Calculated properties

triclinic MgVP2O7 (P-1) by r2SCAN+U => stiffness coefficient c45 -14.1 GPa, stiffness coefficient c46 3.5 GPa, stiffness coefficient c56 -2.5 GPa
orthorhombic HfNiAs (Pnma) by r2SCAN => stiffness coefficient c11 277 GPa, stiffness coefficient c12 141 GPa, stiffness coefficient c13 113 GPa, stiffness coefficient c22 276 GPa, stiffness coefficient c23 150 GPa, stiffness coefficient c33 258 GPa